Calculated properties

Crystal, Symmetry, Case, Functional, Remark, Result
SbOF, "R-3m, no. 166", -, HSE06 hybrid DFT, -, calculated min. direct gap 4.696 eV
Cd3SnTe4, I-42m, -, DFT-LDA, -, calculated min. direct gap 1.407 eV
Sc2CS, "P63/mmc, no. 194", -, HSE06 hybrid DFT, doubtful, calculated min. direct gap 1.346 eV
Cd2Zn3S4Te, "R3m, no. 160", constrained to the Mg2Zn3S4Te lattice, HSE06 hybrid DFT, -, calculated min. direct gap 0.549 eV
Al4Te2SeS, "R3m, no. 160", -, HISS, -, calculated min. direct gap 2.736 eV
GeSi3O8, "C2/m, no. 12", -, HSE06 hybrid DFT, -, calculated min. direct gap 6.117 eV
LiLuC2O6, "R-3, no. 148", under uniaxial strain of +2.4% in the [0001] direction, GGA-PBEsol, -, calculated min. direct gap 4.949 eV
In6AlAs6Sb, "R3m, no. 160", P = 2 GPa, HISS+SOC, -, calculated min. direct gap 0.196 eV
AgCuIn2Te4, "I-42m, no. 121", -, HSE06 hybrid DFT, -, calculated min. direct gap 0.710 eV; reciprocal of the direction-averaged inverse hole effective mass 0.175 m_e
SrAgPO4, "I-4, no. 82", constrained to the CaAgPO4 lattice, HSE06 hybrid DFT, -, calculated min. direct gap 4.499 eV
Cu2HgSnTe4, I-42m, +2.25% shear strain between [110] and [001], HSEsol, -, calculated min. direct gap 0.265 eV
Mg2HgZn2O5, R3m, at 3 GPa, HSE06 hybrid DFT, -, calculated min. direct gap 1.267 eV
MgV2O6, "C2/m, no. 12", P = 16 GPa, TM, -, calculated min. direct gap 2.543 eV
Mg2ZnO3, "P4/nmm, no. 129", under uniaxial strain of +3% in the [100] direction, vdW-DF2, -, calculated min. direct gap 2.572 eV
Ba4SeTe3, Pmmm, at 6 GPa, r2SCAN meta-GGA, -, calculated min. direct gap 1.719 eV
La2CN2O2, P-3m1, -, DD-RSH-CAM, -, calculated min. direct gap 5.992 eV